NbNi12Zn3 (P4/mmm) by DFT-r2SCAN => magnetisation 0.24 T, spin polarisation at Fermi level -68 %